Computed values

| formula | system | theory | Hf-O bond length (min) [Å] | maximum bond distance r_max(Hf–O) [Å] | distance from surface Hf to the bonded N atom of the adsorbate [Å] |
|---|---|---|---|---|---|
| hydroxylated monoclinic HfO2(-111), with 2.3 terminal OH and 2.3 bridging OH per nm² | surface Hf atom (bonded to 6 O, and to N of the adsorbate; 1.8 Å below the adsorbate-free surface's top heavy atom) beside intact adsorbed NMe3, coverage 0.76 per nm² | r2SCAN+rVV10 | 2.04 | 2.30 | 2.50 |